- Na4H3F [Pm-3m]: DFT-PBEsol m_e* 0.46 m₀
- monoclinic Ga5AlN6 [No. 8], +3% biaxial (001) strain at constant perpendicular cell length: DFT-PBE m_e* 0.15 m₀
- rhombohedral Pb3Si3WO12 [No. 146]: DFT-PBEsol m_e* 3.48 m₀
- Cd3Pb5O8 [Imm2]: DFT (r2SCAN) m_e* 0.48 m₀
- orthorhombic Pb4SnSeTe4 [No. 44], +1.2% uniaxial deformation along [001]: DFT-PBE m_e* 0.15 m₀
- tetragonal ScLuAl2O6 [No. 121]: DFT-PBE m_e* 1.17 m₀
- trigonal PbCdSSe [No. 156]: GLLB-SC m_e* 0.24 m₀
- h-boron nitride [No. 194], -2.4% uniaxial deformation along [1-100]: SCAN m_e* 0.54 m₀